Computed values

r²SCAN gives monoclinic CoGe₄Pt₇ (Pm) a mean interatomic distance between cobalt and its 13 nearest neighbouring atoms of 2.866 Å and a mean interatomic distance between platinum and its 13 nearest neighbouring atoms of 2.887 Å.